DFT results

Within r2SCAN+rVV10, an individual indium atom adsorbed on TiN(111) with a full fluorine adlayer continuing the nitrogen sublattice (unreacted with the surface) (remark: this method missed its lab check; an idealized termination) is found to have an energy released on adsorbing a free atom from vacuum (positive if exothermic) of 0.91 eV.
Hf(NH3)F4(a) → Hf(NH3)F3(a) + F(a) on HfN(100)-Hf/N was studied in r2SCAN+rVV10//rev-vdW-DF2 (remark: the same calculation in rev-vdW-DF2 missed its lab check), where its activation barrier relative to the adsorbed reactant equals 1.24 eV.
Within HSE06-D3(BJ)//r2SCAN+rVV10, the etch step (*O)3Si(CH3) + HF(g) → (*O)2SiF(CH3) + *OH (HF breaking the Si-O back bond) on α-cristobalite SiO2(101) with 4.9 Si-CH3 per nm² (1.63 nm² cell) is found to have a calculated energy gap Eg of the thin slab with its surface states prior to the reaction of 7.37 eV, a HOMO level of the slab before the etch step (E_vac = 0) of -8.13 eV, a vacuum-referenced lowest unoccupied eigenvalue of the slab prior to the step of -0.77 eV and a calculated thin-slab band gap including surface states with the products adsorbed of 7.28 eV.
Within r²SCAN, a vacancy–nitrogen defect pair (V_{Al}–N_{O}) in rhombohedral lanthanum aluminate (charge +2, atom: N with 2 O at 1.28 Å and 3 La at 2.75 to 3.12 Å, part of the defect) is found to have a ground-state Bader charge of N of 0.53 e.